formula, system, theory, equilibrium length of the newly formed Cl-In bond in the optimized product structure [angstrom]
"fluorinated bixbyite In2O3(111), with 3.4 F per nm²", "ligand transfer F* + HCl → Cl* + HF, which hands Cl to a top In atom (originally bonded to 3 O and 3 F), 1.78 nm² cell", r2SCAN+rVV10, 2.62